Simulation summary

We ran Pollmann-Büttner model on r2SCAN+rVV10, with the ions' screening on NaCl-type baria and found that its direct exciton binding energy including phonon screening is 0.0375 eV and its exciton radius for the direct transition with phonon screening is 7.9 Å.
We ran Pollmann-Büttner model on r2SCAN+rVV10, with the ions' screening on Bi2Al4O9 (Pbam) and found that its direct exciton binding energy including phonon screening is 0.1334 eV and its exciton radius for the direct transition with phonon screening is 5.3 Å.